Computed values

According to r²SCAN, V2Ti2O7(010) (space group C2/m) (12.8 Å slab) has a total magnetic moment per atom of 0.4 μ_B/atom.
According to HSE06, La2NiTiO6(11-20) (space group R-3) (11.1 Å slab) (remark: not the ground state) has a total magnetic moment per atom of 0.2 μ_B/atom.
At the r²SCAN level, IrCo (space group P-3m1) shows a total magnetic moment per atom of 1.0 μ_B/atom.
At the rMS-RPBEl level, a (110) surface slab of Mn2FeGa (film thickness ~8 Å) shows a total magnetic moment per atom of 1.2 μ_B/atom.
According to BLYP+SOC, UPtSn(10-10) (space group P-62m) (6.3 Å slab) has a total magnetic moment per atom of 0.8 μ_B/atom.
According to r²SCAN, nickel(111) (space group Fm-3m) (12.0 Å slab) has a total magnetic moment per atom of 0.8 μ_B/atom.
At the PBEsol level, the (100) surface of RhNi4 (space group I4/m) (8.4 Å film) shows a total magnetic moment per atom of 0.8 μ_B/atom.
According to LDA, elemental iron (space group P6/mmm) has a total magnetic moment per atom of 0.0 μ_B/atom. When Fe (phase not stated) is measured, the saturation moment per atom is 2.2 μB (300 K, bulk value).
According to HSE06, RbCaVI6 (space group P312) has a total magnetic moment per atom of 0.2 μ_B/atom.
At the r²SCAN level, Mn2Rh3Sb (space group P-3m1) shows a total magnetic moment per atom of 1.7 μ_B/atom.
At the PBEsol level, TiMoAl4(110) (space group Imma) (8.2 Å slab) shows a total magnetic moment per atom of 0.0 μ_B/atom.
According to r²SCAN, Fe4Co5(110) (space group I4/mmm) (11.9 Å slab) has a total magnetic moment per atom of 2.3 μ_B/atom.
According to GAM, LaCrAs2(11-20) (space group R-3m) (4.0 Å slab) has a total magnetic moment per atom of 0.8 μ_B/atom.
At the LDA level, PuPd2Si2(100) (space group I4/mmm) (8.1 Å slab) (remark: not the ground state) shows a total magnetic moment per atom of 1.1 μ_B/atom.
According to HLE17, a 2D sheet of chromium thiochloride (space group P3m1) (1-layer slab) has a total magnetic moment per atom of 1.0 μ_B/atom.
At the r²SCAN level, Co2PtNi4 (space group Imm2) shows a total magnetic moment per atom of 1.0 μ_B/atom.